{"compound": "rupture of the Si–N linkage of the SiF2-NH moiety in a ring-shaped silicon nitride model cluster, SiF2NH(SiH2NH)3, by the OH⁻ ion in water", "system": "3 additional explicit waters, etchant concentration 1 mol/L, associative mechanism, alternative to the lowest-energy path located", "method": "PBE0-D3(BJ)/SMD//B3LYP-D4", "remark": "this method missed its lab check; ωB97M-V's Si-N barriers are far below those from measured etch rates", "Gibbs energy barrier at 25 °C (largest rise from the reactants or any minimum reached first) [kJ/mol]": 58.3}
{"compound": "aqueous cleavage of the Si-Si bond of Si(OSiH3)(SiH3)(OH)-SiH3 (a cluster model of silicon with oxygen) by F⁻", "system": "3 additional explicit water molecules, 1 M etchant, associative mechanism", "method": "ωB97M-V/SMD//B3LYP-D4", "remark": "this method missed its lab check", "Gibbs energy barrier at 25 °C (largest rise from the reactants or any minimum reached first) [kJ/mol]": 40.2, "log10 of the Eyring rate per bond in s⁻¹ (25 °C, 1 mol/L of etchant)": 5.7, "log10 of the second-order Eyring rate constant per bond in L mol⁻¹ s⁻¹ (25 °C, dilute limit)": 5.7}
{"compound": "the aqueous cleavage of the Si-C bond of SiF3-CH2SiH3 (a cluster model of SiC or SiCO) by NH2O⁻", "system": "3 further explicit waters, etchant at 1 mol/L, associative path", "method": "r2SCAN-D4/SMD//B3LYP-D4", "remark": "this method missed its lab check", "Gibbs energy barrier at 25 °C (largest rise from the reactants or any minimum reached first, even off the path) [kJ/mol]": 123.1, "log10 of the Eyring rate per bond in s⁻¹ (25 °C, 1 mol/L of etchant)": -8.8}
{"compound": "the aqueous cleavage of the Si-Br bond of Si(SiH3)3-Br (a cluster model of silicon after a halogen's etch) by OH⁻", "system": "no further explicit waters, etchant at 1 mol/L, direct path with no adduct", "method": "LC-ωPBE-D3(BJ)/SMD//B3LYP-D4", "remark": "this method missed its lab check; rough, as its top isn't a saddle; with so few waters the barrier may be far off", "Gibbs energy barrier at 25 °C (largest rise from the reactants or any minimum reached first) [kJ/mol]": 23.1, "log10 of the Eyring rate per bond in s⁻¹ (25 °C, 1 mol/L of etchant)": 8.7}
{"compound": "Si(OH)3-H + ClO⁻ reaction (Si–H oxidation in water)", "system": "explicit solvation by 3 extra waters, 1 molar etchant, oxidation in more than one elementary step", "method": "r2SCAN-D4/SMD//B3LYP-D4", "remark": "this method missed its lab check; only the oxidant's O transfer was searched, and its Cl transfer may be much faster", "Gibbs energy barrier at 25 °C (largest rise from the reactants or any minimum reached first) [kJ/mol]": 30.8, "log10 of the Eyring rate per bond in s⁻¹ (25 °C, 1 mol/L of etchant)": 7.4}
{"compound": "hydrolysis of the Si–Ge bond in the SiGe cluster model SiH2(GeH3)-GeH3 by H2O in aqueous solution", "system": "no extra explicit H2O, [etchant] = 1 M, direct route, no adduct", "method": "PBE0-D3(BJ)/SMD//B3LYP-D4", "remark": "this method missed its lab check; ωB97M-V's barriers for Ge and SiGe are far above those from measured etch rates", "Gibbs energy barrier at 25 °C (largest rise from the reactants or any minimum reached first) [kJ/mol]": 163.7, "log10 of the Eyring rate per bond in s⁻¹ (25 °C, in pure water)": -15.9}
{"compound": "Ge–O scission in SiGe oxide by F⁻(aq) (cluster model: Ge(OH)F2-OSiH3)", "system": "3 additional explicit water molecules, 1 M etchant, associative mechanism, second alternative to the lowest pathway found", "method": "r2SCAN-D4/SMD//B3LYP-D4", "remark": "this method missed its lab check", "Gibbs energy barrier at 25 °C (largest rise from the reactants or any minimum reached first) [kJ/mol]": 29.4}
{"compound": "Si-O bond breaking by acid hydrolysis (H3O⁺, aqueous) in the Si(CH3)F2-OSiH3 cluster model of a low-dielectric-constant organosilicate", "system": "3 additional explicit water molecules, 1 M etchant, associative mechanism", "method": "ωB97M-V/C-PCM//B3LYP-D4", "remark": "this method missed its lab check; probably too high, as the hydronium must stay beside the bond", "Gibbs energy barrier at 25 °C (largest rise from the reactants or any minimum reached first) [kJ/mol]": 108.6, "log10 of the Eyring rate per bond in s⁻¹ (25 °C, 1 mol/L of etchant)": -6.2}
{"compound": "Hf-O bond of Hf(OH)3-OTi(OH)3 (model cluster of doped or mixed HfO2) cleaved in water by H3PO4", "system": "3 additional explicit waters, etchant concentration 1 mol L⁻¹, via initial coordination of the entering ligand to the metal, not the lowest route located", "method": "ωB97M-V/C-PCM//B3LYP-D4", "remark": "this method missed its lab check; the metal has fewer neighbors than in many solids, so may react far more easily than its film; the metal may hold too few waters; ωB97M-V's barriers on metals are below measured ones; forms with a further bridge, which can be much lower, were left out", "Gibbs energy barrier at 25 °C (largest rise from the reactants or any minimum reached first) [kJ/mol]": 85.1}
{"compound": "Si-Cl bond cleavage in Si(SiH3)3-Cl (cluster model of halogen-etched Si) by aqueous OH⁻", "system": "direct path (no adduct), 1 extra explicit water, 1 M etchant", "method": "r2SCAN-D4/SMD//B3LYP-D4", "remark": "this method missed its lab check; rough, as its top isn't a saddle; with so few waters the barrier may be far off", "Gibbs energy barrier at 25 °C (largest rise from the reactants or any minimum reached first) [kJ/mol]": 28.7, "log10 of the Eyring rate per bond in s⁻¹ (25 °C, 1 mol/L of etchant)": 7.8}
{"compound": "Si-Si back-bond oxidation of edge Si(OH)2-Si on an H-saturated Si10 cluster mimicking a (100) silicon face, by H2O2 and HCl in water", "system": "3 additional explicit waters, 1 M preassociated etchant, alternative (not the lowest) path, multistep oxidation", "method": "PBE0-D3(BJ)/SMD//B3LYP-D4", "remark": "this method missed its lab check", "Gibbs energy barrier at 25 °C (largest rise from the reactants or any minimum reached first) [kJ/mol]": 90.4}
{"compound": "hydrolysis of the Si–O bond in the SiO2 cluster model Si(OH)F2-OSiH3 by H2O in aqueous solution", "system": "1 further explicit water, in pure water, an alternative to the lowest path found, associative path", "method": "LC-ωPBE-D3(BJ)/SMD//B3LYP-D4", "remark": "this method missed its lab check", "Gibbs energy barrier at 25 °C (largest rise from the reactants or any minimum reached first) [kJ/mol]": 66.2}
{"compound": "Si–O bond scission in SiF3-OSi(OH)3, a molecular model of SiO2, via acidic hydrolysis with H3O⁺ in water", "system": "+1 explicit H₂O, etchant 1 mol/L, alternative associative pathway (not the lowest-barrier one found)", "method": "DLPNO-CCSD(T)/CBS//B3LYP-D4 plus ωB97M-V/SMD solvation", "remark": "this method missed its lab check; with so few waters the barrier may be far off", "Gibbs energy barrier at 25 °C (largest rise from the reactants or any minimum reached first) [kJ/mol]": 113.3}
{"compound": "HF-assisted aqueous peroxyacetic acid oxidation of Si-H in the Si(SiH3)(OH)2-H model cluster of silicon", "system": "3 extra waters included explicitly, relative to the preassociated etchant at 1 M, multistep oxidation path", "method": "LC-ωPBE-D3(BJ)/SMD//B3LYP-D4", "remark": "this method missed its lab check", "Gibbs energy barrier at 25 °C (largest rise from the reactants or any minimum reached first) [kJ/mol]": 116.4, "log10 of the Eyring rate per bond in s⁻¹ (25 °C, 1 mol/L of preassociated etchant)": -7.6}
{"compound": "In2O3 etching in water (cluster In(OH)2(H2O)-OIn(OH)2(H2O), In-O bond broken by 2 HF)", "system": "3 more waters included explicitly, 1 mol dm⁻³ etchant with its components already associated, metal first takes up the new ligand", "method": "PBE0-D3(BJ)/SMD//B3LYP-D4", "remark": "this method missed its lab check; the metal has fewer neighbors than in many solids, so may react far more easily than its film; the metal may hold too few waters; ωB97M-V's barriers on metals are below measured ones; forms with a further bridge, which can be much lower, were left out", "Gibbs energy barrier at 25 °C (largest rise from the reactants or any minimum reached first) [kJ/mol]": 36.8, "log10 of the Eyring rate per bond in s⁻¹ (25 °C, 1 mol/L of preassociated etchant)": 6.4}
{"compound": "aqueous oxidation of the Ge-Si bond of GeH2-Si on an edge of a ten-atom cage cut from silicon and capped with H, as on a (100) face, with Si elsewhere (a cluster model of SiGe) by H2O2", "system": "microsolvated by 3 additional waters, etchant at 1 mol L⁻¹, alternative to the lowest-energy path found, oxidation in a single step", "method": "r2SCAN-D4/SMD//B3LYP-D4", "remark": "this method missed its lab check; ωB97M-V's barriers for Ge and SiGe are far above those from measured etch rates", "Gibbs energy barrier at 25 °C (largest rise from the reactants or any minimum reached first) [kJ/mol]": 94.6}
{"compound": "reaction of HCl with YCl2(H2O)–OY(OH)2(H2O) (model compound for Y2O3) that cleaves the Y–O linkage in aqueous solution", "system": "extra explicit H2O: 3, etchant: 1 M and pre-associated, path: alternative to the lowest found, first step: metal binds the incoming group", "method": "ωB97M-V/C-PCM//B3LYP-D4", "remark": "this method missed its lab check; the metal has fewer neighbors than in many solids, so may react far more easily than its film; the metal may hold too few waters; ωB97M-V's barriers on metals are below measured ones; forms with a further bridge, which can be much lower, were left out", "Gibbs energy barrier at 25 °C (largest rise from the reactants or any minimum reached first) [kJ/mol]": 77.9}
{"compound": "aqueous cleavage of the Si-B bond of SiF3-BH3⁻ (a cluster model of boron-doped silicon) by HF", "system": "3 additional explicit water molecules, 1 M etchant, associative mechanism", "method": "DLPNO-CCSD(T)/CBS//B3LYP-D4 plus ωB97M-V/SMD solvation", "remark": "this method missed its lab check", "Gibbs energy barrier at 25 °C (largest rise from the reactants or any minimum reached first) [kJ/mol]": 123.6, "log10 of the Eyring rate per bond in s⁻¹ (25 °C, 1 mol/L of etchant)": -8.9}
{"compound": "aqueous oxidation of the Si-Si bond of SiF3-SiF3 (a cluster model of silicon) by peracetic acid", "system": "with 3 more explicit water molecules and 1 mol dm⁻³ etchant, oxidation in more than one step, not the most favourable route found", "method": "r2SCAN-D4/SMD//B3LYP-D4", "remark": "this method missed its lab check", "Gibbs energy barrier at 25 °C (largest rise from the reactants or any minimum reached first) [kJ/mol]": 26.0}
{"compound": "Si-Si bond-breaking attack of HF2⁻(aq) on the SiF3-SiH2OH cluster model of silicon", "system": "3 additional explicit water molecules, 1 M etchant, associative mechanism", "method": "ωB97M-V/C-PCM//B3LYP-D4", "remark": "this method missed its lab check", "Gibbs energy barrier at 25 °C (largest rise from the reactants or any minimum reached first) [kJ/mol]": 51.3, "log10 of the Eyring rate per bond in s⁻¹ (25 °C, 1 mol/L of etchant)": 3.8}
{"compound": "aqueous cleavage of the Si-H bond of Si(OSiH3)3-H (a cluster model of silicon's native oxide) by water (helped by ethylenediamine)", "system": "3 additional explicit water molecules, 1 M etchant, associative mechanism", "method": "ωB97M-V/C-PCM//B3LYP-D4", "remark": "this method missed its lab check", "Gibbs energy barrier at 25 °C (largest rise from the reactants or any minimum reached first) [kJ/mol]": 59.4, "log10 of the Eyring rate per bond in s⁻¹ (25 °C, 1 mol/L of etchant)": 2.4}
{"compound": "Si-C bond cleavage of the SiF3-CF3 cluster by F⁻ in aqueous solution (pristine or plasma-exposed low-k film model)", "system": "3 additional explicit water molecules, 1 M etchant, associative mechanism", "method": "ωB97M-V/C-PCM//B3LYP-D4", "remark": "this method missed its lab check", "Gibbs energy barrier at 25 °C (largest rise from the reactants or any minimum reached first) [kJ/mol]": 114.3, "log10 of the Eyring rate per bond in s⁻¹ (25 °C, 1 mol/L of etchant)": -7.2}
{"compound": "aqueous cleavage of the Hf-O bond of Hf(OH)3-OY(OH)2(H2O) (a cluster model of doped or mixed HfO2) by water", "system": "model with 3 extra explicit waters, bond hydrolysis in pure water", "method": "ωB97M-V/C-PCM//B3LYP-D4", "remark": "this method missed its lab check; the metal has fewer neighbors than in many solids, so may react far more easily than its film; the metal may hold too few waters; ωB97M-V's barriers on metals are below measured ones; forms with a further bridge, which can be much lower, were left out", "Gibbs energy barrier at 25 °C (largest rise from the reactants or any minimum reached first) [kJ/mol]": 41.0, "log10 of the Eyring rate per bond in s⁻¹ (25 °C, in pure water)": 5.6}
{"compound": "aqueous cleavage of the Si-N bond of Si(OSi(OH)3)(OH)2-NHSiH3 (a cluster model of nitride with silica on it) by F⁻ with NH4⁺", "system": "3 additional explicit water molecules, 1 M preassociated etchant, associative pathway", "method": "PBE0-D3(BJ)/SMD//B3LYP-D4", "remark": "this method missed its lab check; ωB97M-V's Si-N barriers are far below those from measured etch rates", "Gibbs energy barrier at 25 °C (largest rise from the reactants or any minimum reached first) [kJ/mol]": 46.9, "log10 of the Eyring rate per bond in s⁻¹ (25 °C, 1 mol/L of preassociated etchant)": 4.6}